When cleavage on the (210) plane of intermetallic NiAl [#221] (cut between atomic planes 0.64 Å apart, with Ni outermost on one side and Al on the other) is calculated with r²SCAN, the broken-bond density is 76.5 per nm² and the elastic stiffness C′_33 (x′_3 along the plane normal) is 292 GPa.
When cleavage on the (101) plane of Ga2O3 [C2/m] (β-gallia-type structure, axes b < c < a, β = 104°, a corrugated cut whose sides interlock by 1.27 Å, with Ga outermost on both sides) is calculated with r²SCAN (remark: this cut was chosen for its relaxed work, and a flat one may break fewer bonds), the broken-bond density is 13.3 per nm².